{"formula": "Al2CoCu6Pt3", "sg": "No. 8", "xc": "SevenNet-0 (machine-learned potential)", "V/N [A^3/atom]": 13.3}
{"formula": "rhombohedral Lu6MoO12", "sg": "No. 148", "case": "-3% [0001] uniaxial strain", "xc": "DFT-r2SCAN", "V/N [A^3/atom]": 12.6}
{"formula": "As2Ba2CuLi", "sg": "No. 187", "xc": "PET-OMAD-S (machine-learned potential)", "V/N [A^3/atom]": 25.2}
{"formula": "BeHgSnSe4", "sg": "I-4", "xc": "PBEsol+D3(BJ)", "V/N [A^3/atom]": 24.2}